DFT results

Within r²SCAN, a defect pair of an O vacancy and Al incorporated on the Y sublattice in cubic Y2O3 [Ia-3, #206] (q = -2, point group C1) is found to have a mean distance from Al to 2 O neighbours (for the defect's Al) of 1.830 Å and a net spin moment of 0 μB.